According to LC-ωPBE, ordered FrZn0.5Cd0.5Sb0.5As0.5 (space group Cm) has an energy of mixing from Fr2ZnCdAs2 and Fr2ZnCdSb2 in the P-6m2 structure of 8.793 meV/atom.